Calculated properties

bare rutile TiO2(110), ordered monolayer of the sulfonic acid C18H38O3S (R-SO3H → RSO3* + H*, R = octadecyl, H* on a surface anion), coverage 3.49 molecules nm⁻², 2 per surface cell; BEEF-vdW on rev-vdW-DF2 geometries (remark: not checked against measurements; sensitive to the slab's thickness); reaction energy per molecule (from the uncoated surface and the gas, negative if favourable) -2.66 eV